Simulation summary

With GGA-PBE, we obtain for the (10-10) surface of wurtzite BP in P63mc (11.1 Å film) a surface formation energy of 1.47 J/m2. Calculations on a (010)-oriented surface of indium gallium aluminum arsenide InGaAlAs3 in Cm, #8 (8.2 Å film) with GGA-PBEsol yield a surface formation energy of 0.66 J/m2. Measurements on SiC (phase not stated) find a mean surface energy of 2.8 J/m² (ceramic). With non-SCC DFTB (tight binding), we obtain for the (11-20) surface of SiC in P63/mmc (4.3 Å film) a surface formation energy of 1.61 J/m2. Calculations on the (100) surface of LaCu2Ge2 in I4/mmm (6.3 Å film) with GGA-PBE (remark: doubtful: it includes the strain energy of another functional's geometry) yield a surface formation energy of 1.40 J/m2. With GGA-PBEsol, we obtain for the (110) surface of beta-LiPb in Pm-3m (5.0 Å film) a surface formation energy of 0.52 J/m2. With GGA-PBE, we obtain for a (11-20)-oriented surface of lithium fluoride Li2F in P-3m1, #164 (5.8 Å film) a surface formation energy of 0.41 J/m2. With PBE+D3, we obtain for a (110)-oriented surface of rock-salt InN in Fm-3m, #225 (9.9 Å film) (remark: doubtful: it includes the strain energy of another functional's geometry) a surface formation energy of 1.82 J/m2. Calculations on a (11-20)-oriented surface of NiAs-type CrSb in P63/mmc, #194 (4.0 Å film) with GGA-PBE yield a surface formation energy of 0.72 J/m2.